{"compound": "Sr3Co2TiO9", "space_group": "C2", "method": "r2SCAN+U", "volume [Å³/atom]": 11.6}
{"compound": "MgHfCuZn", "space_group": "F-43m", "method": "DFT-r2SCAN", "volume [Å³/atom]": 16.3}